Calculated properties

With r²SCAN, we obtain for aluminum arsenide (F-43m) (in shear on (111) along [1-10], other stresses relaxed) a d_min(Al–As) at peak stress (neighbor pairs of the unstrained lattice) of 2.42 Å and a maximum Al–As bond length at peak stress (bonds as defined in the unstrained crystal) of 2.54 Å.